Computed values

formula  symmetry  method  formation energy [eV per atom]
Ni2Pt2Cd  I4/mmm  r²SCAN  -0.16
KVMnH7  C2/m  GGA-PBE  -0.05
MnCrO4  Cmmm  r²SCAN  -2.08
Bi2GeO5  Cmc21  r2SCAN+rVV10  -1.59
LiTlCl2  Cmcm  r²SCAN  -1.62
Ca2CoWO6  P2_1/c  r2SCAN+U  -2.63
RbB6H  Pm-3m  r²SCAN  0.41
NaPbP2Se6  R3  r²SCAN  -0.43